DFT results

Formula & Method & Remark & Result \\
\hline
TiN(001)/litharge-structured PbO(001) interface & r2SCAN+rVV10 & - & interfacial distance 3.19 Å \\
TiAl(101) on SiO2(0001) (quartz structure) & r2SCAN+rVV10 & - & interfacial distance 3.24 Å \\
Bi(0001)/Pb-terminated tetragonal perovskite-structured PbTiO3(100) interface & r2SCAN+rVV10 & - & interfacial distance 3.31 Å \\
Sb(0001)/rock salt-structured LiF(001) interface & r2SCAN+rVV10 & - & interfacial distance 3.29 Å \\
Pb(111)/Sr-terminated cubic perovskite-structured SrVO3(001) interface & r2SCAN+rVV10 & - & interfacial distance 3.38 Å \\
monolayer PtTe2 on Bi(01-12) & r2SCAN+rVV10 & - & interlayer distance 3.266 Å; shift of the vacuum level caused by the 2D overlayer 0.426 eV \\
Ca(111)/rock salt-structured KBr(001) interface & r2SCAN+rVV10 & - & interfacial distance 3.39 Å \\
Rh(111)/BaO-terminated cubic perovskite-structured BaTiO3(001) interface & r2SCAN+rVV10 & - & interfacial distance 2.97 Å \\
monolayer SnS/Y(0001) & r2SCAN+rVV10 & the sheet didn't stay whole & interlayer distance 1.981 Å \\
Tl(0001)/rock salt-structured LiF(001) interface & r2SCAN+rVV10 & - & interfacial distance 3.18 Å \\
Sn(100)/matlockite-structured BiOCl(001) interface & r2SCAN+rVV10 & - & interfacial distance 3.29 Å \\
monolayer ZrSe3/Bi(01-12) & r2SCAN+rVV10 & the sheet didn't stay whole & interlayer distance 3.124 Å; shift of the vacuum level caused by the 2D overlayer 1.317 eV \\